* Al(CH3)2Cl/Rh(100): detailed balance with unit sticking on r2SCAN+rVV10//rev-vdW-DF2 (remark: the same calculation in rev-vdW-DF2 missed its lab check on binding energies; some starts fell apart, so it may be short-lived) log10 of the thermal desorption rate constant k_des in s⁻¹ at 200 °C -10.3, log10 of the thermal desorption rate constant k_des in s⁻¹ at 300 °C -5.4, log10 of the thermal desorption rate constant k_des in s⁻¹ at 400 °C -2.0
* AlCl3(ads) on NiAl(100) with Al termination: detailed balance with unit sticking on RPBE//rev-vdW-DF2 (remark: the same calculation in rev-vdW-DF2 missed its lab check on binding energies) log10 of the thermal desorption rate constant k_des in s⁻¹ at 200 °C -2.9, log10 of the thermal desorption rate constant k_des in s⁻¹ at 300 °C 0.4, log10 of the thermal desorption rate constant k_des in s⁻¹ at 400 °C 2.7
* Al(acac)(CH3)2 adsorbed on Al/Cu-terminated η2-CuAl(001) (axes b < c < a), acac: acetylacetonate: detailed balance with unit sticking on rev-vdW-DF2 (remark: this method missed its lab check on binding energies) log10 of the thermal desorption rate constant k_des in s⁻¹ at 200 °C -2.8, log10 of the thermal desorption rate constant k_des in s⁻¹ at 300 °C 1.2, log10 of the thermal desorption rate constant k_des in s⁻¹ at 400 °C 4.0
* Al(C2H5)3 on the mixed aluminum/ruthenium-terminated RuAl (110) surface: detailed balance with unit sticking on rev-vdW-DF2 (remark: this method missed its lab check on binding energies) log10 of the thermal desorption rate constant k_des in s⁻¹ at 200 °C -5.6, log10 of the thermal desorption rate constant k_des in s⁻¹ at 300 °C -1.2, log10 of the thermal desorption rate constant k_des in s⁻¹ at 400 °C 1.9
* SiF2I2 adsorbed on the NiSi (010) facet terminated by nickel and silicon (b axis shortest, c axis longest): detailed balance with unit sticking on r2SCAN+rVV10//rev-vdW-DF2 (remark: the same calculation in rev-vdW-DF2 missed its lab check on binding energies) log10 of the thermal desorption rate constant k_des in s⁻¹ at 200 °C 10.2, log10 of the thermal desorption rate constant k_des in s⁻¹ at 300 °C 11.3, log10 of the thermal desorption rate constant k_des in s⁻¹ at 400 °C 12.0
* N2 adsorbed on Al-terminated D023-ZrAl3(110): detailed balance with unit sticking on r2SCAN+rVV10//rev-vdW-DF2 (remark: the same calculation in rev-vdW-DF2 missed its lab check on binding energies) log10 of the thermal desorption rate constant k_des in s⁻¹ at 200 °C 10.3, log10 of the thermal desorption rate constant k_des in s⁻¹ at 300 °C 11.4, log10 of the thermal desorption rate constant k_des in s⁻¹ at 400 °C 12.1
* Ir(cod)Cp adsorbed on Ir(100), cod: 1,5-cyclooctadiene: detailed balance with unit sticking on rev-vdW-DF2 (remark: this method missed its lab check on binding energies) log10 of the thermal desorption rate constant k_des in s⁻¹ at 200 °C -1.1, log10 of the thermal desorption rate constant k_des in s⁻¹ at 300 °C 2.1, log10 of the thermal desorption rate constant k_des in s⁻¹ at 400 °C 4.4
* CH3Br on a ScSi(010) surface terminated by both Sc and Si atoms (indexed with c < a < b): detailed balance with unit sticking on r2SCAN+rVV10//rev-vdW-DF2 (remark: the same calculation in rev-vdW-DF2 missed its lab check on binding energies) log10 of the thermal desorption rate constant k_des in s⁻¹ at 200 °C 7.7, log10 of the thermal desorption rate constant k_des in s⁻¹ at 300 °C 8.9, log10 of the thermal desorption rate constant k_des in s⁻¹ at 400 °C 9.7